| compound | system | functional | remark | solute contribution to the specific grain boundary resistance [fΩ m²] | area-specific resistance [fΩ m²] | 1 − T̄ (T̄ = mean electron transmission probability) [%] | G/A (Landauer) [×10¹⁵ S/m²] |
|---|---|---|---|---|---|---|---|
| Ti solute at the Σ9 (114)[1-10] STGB in bcc W | on W sites, solute coverage 2.35 atoms/nm² | PBEsol + SOC + Landauer transport | the same calculation in r2SCAN missed its lab check on pure metals' clean boundaries; may not be converged | -0.080 | 1.51 | 55.0 | 0.3635 |